Within HSEsol, IrGe (P6₃/mmc) is found to have a lowest optical phonon at the zone centre (negative if imaginary) of 85.98 cm⁻¹.
NaZnSeH (R-3m) was studied in PET-OMAD-S (machine-learned potential), where its lowest optical phonon at the zone centre (negative if imaginary) equals 45.92 cm⁻¹.